Calculated properties

At the DD-RSH-CAM level, interstitial Pt in cubic Sc2O3 [Ia-3] (remark: a further charge may be stable; a lower state may be missing; the guest may have taken a host atom's site; this method missed its lab check) shows a lowest stable charge of -2 e. According to DD-RSH-CAM, the Nb_Al defect in YAG (Y3Al5O12) [Ia-3d] (Wyckoff 16a site, 6-fold coordinated by O, mean neighbour distance 1.92 Å) (remark: the carriers may be the host's own; a charge may not be stable) has a lowest stable charge of -2 e. According to r²SCAN+rVV10 with HSE06 band edges, the Rh_Mg defect in Mg3CdTe4 [P-43m] (alloy with an ordered atomic arrangement) has a lowest stable charge of -1 e. According to HSE06, Ni on Sb's site in rhombohedral Sb2Te3 [R-3m] (remark: a charge may not be stable; a further charge may be stable; this method missed its lab check) has a lowest stable charge of -2 e. At the HSE06 level, the Si_i defect in Ge4Se3S [P-1] (alloy with an ordered atomic arrangement) (remark: a lower state may be missing; a further charge may be stable; this method missed its lab check) shows a lowest stable charge of -2 e. At the r²SCAN with HSE06 band edges level, the Ce_Sr defect in orthorhombic SrBi2Ta2O9 [Cmc2_1] (remark: a lower state may be missing; a further charge may be stable; not checked against measurements) shows a lowest stable charge of 0.00 e. According to r²SCAN with HSE06 band edges, Cr on Mg's site in MgZn7Se8 [F-43m] (an ordered alloy) (remark: this method missed its lab check) has a lowest stable charge of -1 e. According to DD-RSH-CAM, interstitial P in Zn4SeS3 [P-43m] (an ordered alloy) (remark: a lower state may be missing; a further charge may be stable; this method missed its lab check) has a lowest stable charge of -1 e. According to HSE06, the Ir_Ge defect in cristobalite-like GeSe2 [I-42d] (remark: the carriers may be the host's own; a further charge may be stable) has a lowest stable charge of -3 e. According to r²SCAN with HSE06 band edges, F on P's site in zinc-blende GaP [F-43m] (remark: a further charge may be stable) has a lowest stable charge of -2 e. According to DD-RSH-CAM, the Nb_In defect in In3AlAs4 [P-43m] (alloy with an ordered atomic arrangement) has a lowest stable charge of 0.00 e. According to HSE06, the Nb_Zn defect in zincblende ZnSe has a lowest stable charge of 0.00 e. According to DD-RSH-CAM, the H_i defect in trigonal Te (remark: this method missed its lab check) has a lowest stable charge of 0.00 e. According to HSE06, the Ir_B defect in cubic BAs [F-43m] has a lowest stable charge of -1 e. According to HSE06, Na on Al's site in InAl3P4 [P-43m] (an ordered alloy) has a lowest stable charge of -2 e. According to HSE06, the Co_Ta defect in LiNbO3-type LiTaO3 (remark: a further charge may be stable; this method missed its lab check) has a lowest stable charge of -3 e.